We ran rev-vdW-DF2 on the O₂ adsorbate on the Co/Si-terminated CoSi₂(110) facet and found that its nearest surface Si distance from adsorbate O is 1.71 Å and its d(O–O) in the adsorbate is 1.50 Å.
We ran rev-vdW-DF2 on dmap adsorbed on Ni/Si-terminated NiSi(111) precovered with 7.8 O per nm² (1.16 nm² cell, dmap: 1-dimethylamino-2-propoxide) (remark: the surface itself rearranges; the layer rearranges into a lower form than its reference; the layer has a lower arrangement that the search missed; the search may have missed a lower arrangement of the layer) and found that its nearest surface Si distance from adsorbate O is 1.69 Å, its nearest surface Ni distance from adsorbate O is 2.10 Å, its nearest surface Si distance from adsorbate N is 2.11 Å, its maximum C-C bond length within the adsorbate is 1.53 Å, its d(C–O) in the adsorbate is 1.44 Å and its longest C-N bond length in the adsorbate is 1.51 Å.